First-principles data

Crystal	Space group	System	Method	Theoretical energy gap [eV]
BaPdBi2	Cmcm	-	optPBE-vdW	0.00
Ga<sub>2</sub>AlAs<sub>3</sub>	I-4m2	-	r²SCAN0	2.56
PdPtTe2	Pmmm	-	PBEsol+DMFT	0.00
AlPS<sub>4</sub>	I-4	under biaxial strain of -3% in the (001) plane	M11	8.24
MgCdZn<sub>2</sub>O<sub>4</sub>	I-4m2	-	TASK	1.70
Ba<sub>2</sub>SrTeO<sub>6</sub>	R-3	-	hybrid DFT (HSE06)	5.19
CrB<sub>4</sub>	Immm	under biaxial strain of +0.8% in the (001) plane	DFT (PBEsol)	0.00
AlBN<sub>2</sub>	P-4m2	-	mTASK	3.97
LaYPd2	Amm2	-	HISS	0.00
Al<sub>2</sub>In<sub>2</sub>PAsSb<sub>2</sub>	Fmm2	-	hybrid DFT (HSE06)	0.87
TiZrVSe<sub>6</sub>	R3	cell parameters taken from TiZrSnSe<sub>6</sub>	hybrid DFT (HSE06)	0.00
Hf<sub>3</sub>Zr<sub>2</sub>S<sub>6</sub>Se<sub>4</sub>	P3m1	at p = 1 GPa	rVV10	0.15